Relaxed structures from a DFT study of Pt on Mg's site in MgO (Fm-3m)

They can include metastable forms, forms that only their symmetry keeps from distorting, and reference structures, such as a clean host or a free molecule. Many lattices were held, and may come from another functional. Learned potentials proposed many of the starting structures, and made any amorphous part.

A supercell with the defect (79 Mg, 80 O and 1 Pt atoms, charge -1, net moment 1 μB), relaxed in HSE06:
160
Lattice="4.2038 8.4076 -8.4076 8.4076 8.4076 4.2038 8.4076 -8.4076 4.2038" pbc="T T T"
O 8.408 4.219 -6.298
Mg 4.207 6.3 -6.308
O 6.306 6.306 -6.306
Mg 8.405 6.312 -6.304
Mg 6.294 8.409 -6.295
O 8.404 8.417 -6.289
Mg 8.404 10.51 -6.29
O 8.405 12.602 -6.29
O 8.41 2.102 -4.202
Mg 10.509 2.102 -4.204
Mg 4.206 4.184 -4.226
O 6.312 4.19 -4.207
Mg 8.413 4.208 -4.203
O 10.51 4.205 -4.204
Mg 12.606 4.209 -4.205
O 4.204 6.247 -4.237
Mg 6.3 6.291 -4.198
O 8.409 6.305 -4.204
Mg 10.509 6.306 -4.204
O 6.298 8.4 -4.196
Mg 8.4 8.408 -4.192
O 10.509 8.406 -4.204
O 8.417 10.509 -4.207
Mg 10.51 10.509 -4.204
O 12.602 10.509 -4.201
O 10.509 12.613 -4.204
Mg 12.606 16.811 -4.204
Mg 6.328 0.02 -2.1
O 8.424 0.01 -2.099
Mg 10.522 0 -2.095
O 12.611 -0.015 -2.11
O 2.094 2.102 -2.1
Mg 4.204 2.102 -2.102
O 6.314 2.102 -2.104
Mg 8.423 2.102 -2.098
O 10.506 2.102 -2.112
Mg 12.612 2.102 -2.131
O 14.721 2.102 -2.107
O 4.204 4.159 -2.102
Mg 6.328 4.184 -2.1
O 8.424 4.194 -2.099
Mg 10.522 4.204 -2.095
O 12.611 4.219 -2.11
Mg 14.702 4.202 -2.091
O 6.339 6.247 -2.102
Mg 8.41 6.3 -2.099
O 10.51 6.306 -2.103
Mg 12.614 6.312 -2.104
O 14.713 6.306 -2.102
Mg 16.812 6.3 -2.1
O 8.415 8.393 -2.102
Mg 10.51 8.403 -2.107
O 12.614 8.417 -2.118
Mg 14.725 8.409 -2.112
O 16.816 8.392 -2.094
Mg 8.437 10.509 -2.102
O 10.512 10.509 -2.104
Mg 12.616 10.51 -2.118
O 14.705 10.509 -2.097
Mg 16.815 10.51 -2.072
Mg 10.51 12.616 -2.107
O 12.614 12.602 -2.118
Mg 14.725 12.61 -2.112
O 12.611 2.102 -0.144
Mg 6.3 -2.087 -0.006
O 8.407 -2.102 0
Mg 10.515 -2.116 0.005
O 2.096 0.014 0.003
Mg 4.202 0.02 0.022
O 6.309 0.015 0.006
Mg 8.418 0.002 0.011
O 10.518 -0.008 0.007
Mg 2.099 2.102 0.005
O 4.206 2.102 0.008
Mg 6.311 2.102 0.003
O 8.403 2.102 -0.008
Mg 10.527 2.102 0.015
Mg 14.697 2.102 0.018
Mg 4.202 4.184 0.022
O 6.309 4.19 0.006
Mg 8.418 4.202 0.011
O 10.518 4.212 0.007
Mg 12.611 4.224 0.049
O 14.706 4.212 0.008
Mg 16.807 4.204 0.012
Mg 6.3 6.291 -0.006
O 8.408 6.306 0
Mg 10.515 6.32 0.005
Mg 14.707 6.32 0.005
O 16.816 6.306 0
Mg 18.917 6.306 0
O 12.611 6.365 -0.033
Mg 8.397 8.409 -0.011
O 10.506 8.422 -0.006
Mg 12.613 8.428 -0.022
O 14.719 8.422 -0.003
Mg 16.82 8.403 0.001
O 18.917 8.406 0
Mg 10.504 10.509 -0.003
O 12.61 10.509 -0.008
Mg 14.716 10.509 -0.005
O 10.506 12.597 -0.006
Mg 12.611 -0.02 0.05
Mg 6.293 -4.204 2.095
O 8.391 -4.213 2.099
Mg 10.487 -4.224 2.1
O 10.476 -2.161 2.102
Mg 12.611 -2.24 2.102
O 6.305 -2.101 2.103
Mg 8.405 -2.108 2.099
O 12.612 -0.353 2.102
Mg 6.305 -0.004 2.107
O 8.4 -0.015 2.102
Mg 10.56 -0.021 2.102
Mg 14.664 -0.021 2.102
O 6.303 2.102 2.104
Mg 8.378 2.102 2.102
O 10.368 2.102 2.101
Pt 12.609 2.102 2.102
O 14.855 2.102 2.102
Mg 6.305 4.208 2.107
O 8.4 4.219 2.102
Mg 10.56 4.225 2.102
Mg 14.664 4.224 2.102
O 16.823 4.219 2.102
O 12.612 4.556 2.102
O 6.305 6.305 2.103
Mg 8.406 6.311 2.099
Mg 16.817 6.312 2.104
O 18.917 6.305 2.101
O 10.477 6.364 2.102
Mg 12.611 6.444 2.102
O 14.746 6.364 2.102
O 8.391 8.417 2.099
Mg 10.487 8.428 2.1
O 12.611 8.453 2.102
O 8.405 -6.306 4.202
O 10.503 -4.218 4.207
O 12.611 -2.161 4.237
O 8.406 -2.102 4.203
Mg 10.515 -2.116 4.198
Mg 8.415 0 4.191
O 10.517 -0.008 4.196
Mg 12.612 -0.021 4.154
O 14.705 -0.008 4.196
Mg 10.526 2.102 4.187
Mg 14.695 2.102 4.188
O 16.819 2.102 4.212
Mg 8.415 4.203 4.191
O 10.517 4.212 4.196
Mg 12.611 4.224 4.154
O 14.705 4.211 4.197
Mg 16.805 4.202 4.193
O 8.407 6.306 4.203
Mg 10.515 6.32 4.198
O 12.611 6.365 4.236
O 12.611 2.102 4.348
Mg 14.701 0 6.298
O 14.716 2.102 6.316
Mg 16.799 2.102 6.302
